At the r²SCAN level, orthorhombic PbSbO2Cl (space group Cmcm) shows a share of O p in the valence edge of 44 %.

According to r²SCAN, tetragonal KBa3CuO4 (space group I4mm) has a share of O p in the valence edge of 55 % and a share of Cu d in the valence edge of 40 %.